Calculated properties

According to PBEsol ΔSCF on r²SCAN+rVV10 geometries, a surface Zr atom (bonded to 6 O, and to O of the adsorbate; 1.5 Å below the adsorbate-free surface's top heavy atom; one of 2 alike) beside reacted 2,2,6,6-tetramethyl-3,5-heptanedione (enol) (split into C11H19O2 (on Zr) and H (on O)) on hydroxyl-covered monoclinic ZrO2(-111) with a bridging OH density of 4.5 × 10¹⁴ cm⁻² (coverage 0.56 per nm²) (remark: its lab check passed, but had no case like this; its calibration, in a metal, may not carry over; other products may be lower; less sure for a transition metal in a compound) has a binding energy Eb of the zirconium 3d5/2 level with respect to the vacuum level of the surface without adsorbates (calibrated to one measured line) of 185.81 eV.